Calculated properties

formula & space group & method & result \\
\hline
AuCuV$_4$C$_2$ & P-6m2, #187 & r2SCAN & nearest neighbours (V–C) 2.00 Å; nearest neighbours (V–Cu) 2.66 Å; nearest neighbours (V–Au) 2.81 Å \\
Ca$_5$Sb$_3$Br & P6$_3$/mcm, #193 & r2SCAN+rVV10 & nearest neighbours (Ca–Br) 2.99 Å; nearest neighbours (Ca–Sb) 3.15 Å \\
Ni$_2$MgO$_4$ & Pbcm, #57 & r2SCAN+U & nearest neighbours (Ni–O) 1.87 Å; nearest neighbours (Mg–O) 2.02 Å \\
ZnTiZrN & Cmcm, #63 & r2SCAN & nearest neighbours (Ti–N) 2.10 Å; nearest neighbours (Zr–N) 2.25 Å; nearest neighbours (Zn–Zn) 2.49 Å \\
NiNa$_4$TeO$_6$ & P-1, #2 & r2SCAN+U & nearest neighbours (Te–O) 1.90 Å; nearest neighbours (Ni–O) 2.10 Å; nearest neighbours (Na–O) 2.24 Å \\
AlV$_2$Sb$_3$ & P-4m2, #115 & r2SCAN & nearest neighbours (Al–Sb) 2.66 Å; nearest neighbours (V–Al) 2.76 Å; nearest neighbours (V–Sb) 2.76 Å \\
CoCu$_3$Cs$_2$F$_{12}$ & P1, #1 & r2SCAN+U & nearest neighbours (Co–F) 1.83 Å; nearest neighbours (Cu–F) 1.87 Å; nearest neighbours (Cs–F) 2.99 Å \\
Ir2AlB2 & I4/mmm & r2SCAN & nearest neighbours (B–B) 2.16 Å; nearest neighbours (Ir–B) 2.17 Å; nearest neighbours (Ir–Al) 2.62 Å \\
Sc2NiPt & Fm-3m & r2SCAN & nearest neighbours (Sc–Ni) 2.79 Å; nearest neighbours (Sc–Pt) 2.79 Å \\
InCrB$_2$F$_8$ & C2/m, #12 & r2SCAN+U & nearest neighbours (B–F) 1.38 Å; nearest neighbours (Cr–F) 2.20 Å; nearest neighbours (In–F) 2.62 Å \\
Zn$_7$Au$_{12}$Cu & R-3, #148 & r2SCAN & nearest neighbours (Cu–Au) 2.61 Å; nearest neighbours (Au–Zn) 2.65 Å \\
ScYS$_2$Br$_2$ & Pmm2, #25 & r2SCAN+rVV10 & nearest neighbours (Sc–S) 2.59 Å; nearest neighbours (Y–S) 2.66 Å; nearest neighbours (Sc–Br) 2.67 Å; nearest neighbours (Y–Br) 2.79 Å \\
TiBa$_2$As$_2$ & Ibam, #72 & r2SCAN+rVV10 & nearest neighbours (Ti–As) 2.56 Å; nearest neighbours (Ba–As) 3.34 Å \\
C$_8$H$_{10}$N$_4$O$_2$ & P-1, #2 & r2SCAN+rVV10 & nearest neighbours (C–H) 1.08 Å; nearest neighbours (O–N) 1.23 Å; nearest neighbours (N–N) 1.29 Å; nearest neighbours (C–N) 1.39 Å \\
YGe2NbO8 & I-4m2 & r2SCAN & nearest neighbours (Ge–O) 1.74 Å; nearest neighbours (Nb–O) 2.09 Å; nearest neighbours (Y–O) 2.22 Å \\
Ca2FeIrO6 & P21/c & r2SCAN+U & nearest neighbours (Ir–O) 1.93 Å; nearest neighbours (Fe–O) 1.99 Å; nearest neighbours (Ca–O) 2.31 Å \\
cubic Laves phase Al$_2$Ho & - & r2SCAN & nearest neighbours (Al–Al) 2.76 Å; nearest neighbours (Ho–Al) 3.23 Å \\
Ag$_3$Y$_2$La$_3$ & Immm, #71 & r2SCAN & nearest neighbours (Y–Ag) 3.05 Å; nearest neighbours (La–Ag) 3.28 Å \\
ZrCu$_2$NaCl$_8$ & P-1, #2 & r2SCAN+U+rVV10 & nearest neighbours (Cu–Cl) 2.23 Å; nearest neighbours (Zr–Cl) 2.43 Å; nearest neighbours (Na–Cl) 2.72 Å \\
KH$_2$Br & Pmmn, #59 & r2SCAN+rVV10 & nearest neighbours (H–H) 0.75 Å; nearest neighbours (H–Br) 3.12 Å; nearest neighbours (K–Br) 3.24 Å \\
Ga$_2$CuPtCa & I-4m2, #119 & r2SCAN & nearest neighbours (Cu–Ga) 2.47 Å; nearest neighbours (Pt–Ga) 2.47 Å; nearest neighbours (Ca–Ga) 3.23 Å \\
InZnMg$_3$ & C2/m, #12 & r2SCAN & nearest neighbours (Zn–Zn) 2.58 Å; nearest neighbours (Mg–Zn) 2.77 Å; nearest neighbours (Mg–In) 3.03 Å \\
Ga$_4$In$_9$Sc$_{11}$ & Cmmm, #65 & r2SCAN & nearest neighbours (Sc–Ga) 2.81 Å; nearest neighbours (In–Ga) 2.89 Å; nearest neighbours (Sc–In) 3.04 Å \\
Sc$_8$Ge$_3$Se$_4$S & R-3m, #166 & r2SCAN & nearest neighbours (Sc–Ge) 2.67 Å; nearest neighbours (Sc–S) 2.69 Å; nearest neighbours (Sc–Se) 2.78 Å \\